Calculated properties

formula & symmetry & functional & minimum Se–Se interatomic distance [Å] & nearest-neighbour U–Se distance [Å] & nearest-neighbour Tl–Se distance [Å] \\
\hline
orthorhombic Se6TlU2 & Immm & r2SCAN+rVV10 & 2.71 & 2.88 & 3.35 \\